{"compound": "Ni impurity at the bcc Mo Σ9 (221)[1-10] symmetric tilt GB", "system": "1.12 solutes per nm² of boundary", "method": "r2SCAN", "remark": "this method missed its lab check", "segregation energy from its most stable site in bulk Mo (negative if bound) (most stable site) [eV]": -2.02}